DFT results

| formula | system | functional | remark | result |
|---|---|---|---|---|
| α-cristobalite SiO₂(101) surface with 4.9 NH₂/nm² | band of the symmetric N-H stretch of weakly hydrogen-bonded NH2 bonded to Si (the higher in wavenumber of 2 such; 3 modes per cell) at the reacting site before the step N-H* + HfCl4 → N-HfCl3* + HCl, simulation cell of 1.6 nm² | HSE06-D3(BJ) | such values missed their lab check in r2SCAN+rVV10; one of several forms of this termination | intensity-weighted ⟨ν̃_harm⟩ 3509 cm-1 |
| diamond cubic Si | B_Si–Fᵢ pair, charge 0, C1 but nearly Cs symmetry, local vibrational mode: the 2nd highest of 4, shared by the defect's B and F | RPBE at r²SCAN's lattice | - | harmonic vibrational frequency (64-site supercell, single k-point) 625 cm-1 |